Simulation summary

## CdMg4S2Se3 (space group Imm2)
DFT-r2SCAN results
theoretical energy gap: 2.7 eV

## RuAl<sub>2</sub> (space group No. 139), -2.25% axial strain along [110] at fixed cross-section
DFT-r2SCAN results
remark: without LO-TO splitting
ω<sub>max</sub>(Γ): 466 cm^-1

## NaScBi<sub>2</sub>O<sub>6</sub> (space group No. 146)
r²SCAN+D3(BJ) results
CBM effective mass: 0.51 m₀

## Pb<sub>7</sub>Sn<sub>3</sub> (space group No. 12)
vdW-DF-cx results
remark: doubtful: it includes the strain energy of another functional's geometry
ΔE<sub>f</sub>: 0.0 eV per atom

## ZrFeRhGa (space group No. 216), under 12 GPa
DFT-HSE06 results
lowest zone-center optical phonon frequency (negative if imaginary): 215.8 cm^-1

## BaTa<sub>2</sub>As<sub>2</sub>O<sub>11</sub> (space group No. 166)
SG4 results
theoretical smallest valence-to-conduction band gap at the same k-point: 2.790 eV

## Cd<sub>3</sub>ZnSe<sub>3</sub>Te (space group No. 156)
PET-MAD-S 1.6 (machine-learned potential) results
remark: without LO-TO splitting
ω<sub>max</sub>(Γ): 215 cm^-1

## TaZrSi<sub>4</sub> (space group No. 8)
WC results
mean density of states in a window of roughly ±0.2 eV centred on E<sub>F</sub>: 0.471 states/eV per atom

## Hg<sub>2</sub>Cd<sub>4</sub>SeTe<sub>5</sub> (space group No. 156)
DFT-r2SCAN results
harmonic mean of the directional hole effective masses: 0.104 m₀

## CoSnO<sub>2</sub> (space group No. 194)
PET-OMat-S (machine-learned potential) results
remark: without LO-TO splitting
ω<sub>max</sub>(Γ): 553 cm^-1

## InGaY4N6 (space group Cm)
DFT-PBEsol results
transverse acoustic velocity v<sub>T</sub> in polycrystalline form: 2.862 km/s
elastic-constant Debye temperature T<sub>D</sub>: 383.3 K

## V4MoAl (space group P4/mmm)
MACE-MPA-0 (machine-learned potential) results
atomic volume: 14 Å³/atom

## Ag<sub>2</sub>PbBr<sub>4</sub> (space group No. 12), biaxially strained by -0.75% in the (010) plane
DFT-PBEsol results
remark: doubtful
lattice parameter a: 13.32 Å
average nearest-neighbour interatomic distance: 2.656 Å
shortest Pb–X distance (X in the first shell): 3.013 Å
lattice strain perpendicular to the (010) planes: 0.751 %

## Al<sub>4</sub>NP<sub>3</sub> (space group No. 160)
DFT-HSE06 results
ΔE<sub>f</sub>: -0.7 eV per atom

## SnSi<sub>7</sub> (space group No. 146), biaxially strained by +4.5% in the (0001) plane
DFT (LDA) results
atomic volume: 20 Å³/atom

## strontium triarsenide (space group No. 12)
DFT-HSE06 results
theoretical energy gap: 0.8 eV

## Ba3Sc2ZrO9 (space group P-3m1), +4.5% biaxial strain in the (11-20) plane
DFT-PBEsol results
mean density of states in a window of roughly ±0.4 eV centred on E<sub>F</sub>: 0.792 states/eV per atom
strain-induced change in total energy: 38.96 meV atom⁻¹
average in-plane normal stress (+ tensile, − compressive): 8.847 GPa

## CsScO<sub>2</sub> (space group No. 194)
DFT-r2SCAN results
elastic-constant Debye temperature T<sub>D</sub>: 418.0 K

## rock salt titanium mononitride, biaxially strained by -2% in the (111) plane
PET-MAD-S 1.6 (machine-learned potential) results
lowest zone-center optical phonon frequency (negative if imaginary): 555.9 cm^-1

## HfSiC2 (space group P63mc), at 10 GPa
DFT-r2SCAN results
ΔV/V: -5.028 %

## Pb<sub>2</sub>ZnI<sub>6</sub> (space group No. 162), using the Pb<sub>2</sub>CdI<sub>6</sub> cell parameters
evGW0@r²SCAN results
theoretical energy gap: 3.7 eV

## Cu2InGaTe4 (space group I-42m), +1.5% biaxial strain in the (001) plane
N12 results
atomic volume: 29 Å³/atom

## BaPb<sub>2</sub>V<sub>6</sub>O<sub>18</sub> (space group No. 5), +4.5% shear deformation between [001] and [010]
DFT-r2SCAN results
lowest zone-center optical phonon frequency (negative if imaginary): 29.94 cm^-1

## Nb3In (space group Cmmm)
DFT (LDA) results
theoretical energy gap: 0.0 eV
expt.: Nb3In (Pm-3n): band gap 0 eV (a metal, no gap)

## NaMgBO<sub>3</sub> (space group No. 2)
DFT-r2SCAN results
remark: without LO-TO splitting
ω<sub>max</sub>(Γ): 1299 cm^-1

## Nb2RuNi (space group P4/mmm)
RPA@r²SCAN results
ΔE<sub>f</sub>: -0.2 eV per atom

## Rh<sub>4</sub>Ni (space group No. 87)
MACE-MPA-0 (machine-learned potential) results
K<sub>0</sub>: 266 GPa

## YSc2GaN4 (space group Pmmm)
DFT (LDA) results
atomic volume: 11 Å³/atom

## Ta<sub>3</sub>GaC (space group No. 63)
PET-OMAD-S (machine-learned potential) results
ΔE<sub>f</sub>: -0.5 eV per atom

## In<sub>3</sub>GaAs<sub>4</sub> (space group No. 115), biaxially strained by +0.75% in the (110) plane
DFT-r2SCAN results
lattice strain perpendicular to the (110) planes: -0.783 %

## Ti2AlCu (space group P4/mmm)
HSE12 results
remark: doubtful: a missing or small moment may come from starting with too little spin, or none
mean density of states in a window of roughly ±0.2 eV centred on E<sub>F</sub>: 0.771 states/eV per atom
average electron speed at the Fermi level: 3.168 10⁵ m/s

## BaCu2GeSe4 (space group I222)
rev-vdW-DF2 results
ΔE<sub>f</sub>: -0.7 eV per atom